DFT results

| Compound | Space group | Theory | Remark | Result |
|---|---|---|---|---|
| Mg2RhIn3 | R-3m | PET-MAD-S 1.6 (machine-learned potential) | - | bulk modulus 80 GPa |
| Cd₅HgS₆ | #156 | DFT-r2SCAN | without LO-TO splitting | highest-frequency Γ mode without LO–TO splitting 294 cm-1 |